First-principles data

- C in Fd-3m, interstitial Cu, neutral, 1 unpaired electron, 1e20 defects/cm³: r2SCAN + T-matrix and Boltzmann transport (remark: this method missed its lab check; leaves out scattering by the defect's spin or reorientation; rough, as its electronic state depends on the k-points; rough, as an atom is too loosely held to be harmonic; the force constants are rough) mean defect-induced phonon scattering rate at 4 THz 4.9 ns⁻¹, mean defect-induced phonon scattering rate at 6 THz 370 ns⁻¹, mean defect-induced phonon scattering rate at 8 THz 320 ns⁻¹, mean defect-induced phonon scattering rate at 12 THz 160 ns⁻¹, mean defect-induced phonon scattering rate at 16 THz 210 ns⁻¹, mean defect-induced phonon scattering rate at 24 THz 170 ns⁻¹